First-principles data

AgInMg$_{2}$S$_{4}$ in Pmn2$_{1}$ by DFT (r2SCAN) -> formation energy -1.12 eV atom⁻¹
AgGaMg$_{2}$S$_{4}$ in I$\bar{4}$2m by r2SCAN+rVV10 -> formation energy -1.14 eV atom⁻¹
CuMgInTe3 in Cm by derived from HSE06, and from the study of doping limits (r2SCAN, against HSE06's band edges) -> energy difference between the n-type and p-type doping limits 0.72 eV
luzonite-type AlAs$_{4}$Ga$_{3}$ by r2SCAN+rVV10 -> G 47 GPa, Young's modulus (Y) 116 GPa
Ga$_{3}$N$_{5}$Sr$_{3}$ in P$\bar{1}$ by DFT (r2SCAN) -> density ρ 5.33 g/cc, decomposition energy (negative if stable) -2 meV atom⁻¹, crystal binding energy relative to isolated atoms 4.19 eV atom⁻¹; vs experiment: density 5.322 g/cm³ (triclinic, calculated from X-ray cell)
CuInMg$_{2}$Se$_{4}$ in Pmn2$_{1}$ by hybrid DFT (HSE06) -> computed E$_{g}$ (direct) 1.94 eV, density ρ 4.38 g/cc, decomposition energy (negative if stable) 14 meV atom⁻¹
Al$_{3}$CuSc$_{3}$Si$_{2}$ (11$\bar{2}$1) surface in P$\bar{6}$2m by the study of adsorption in HSE06+D4 (starting from r2SCAN's structures) -> energy of adsorption of CH$_{3}$ from the D4-corrected HSE06 hybrid functional -0.34 eV
HfSSe$_{2}$ in P2$_{1}$/m by hybrid DFT (HSE06) -> computed E$_{g}$ (direct) 1.46 eV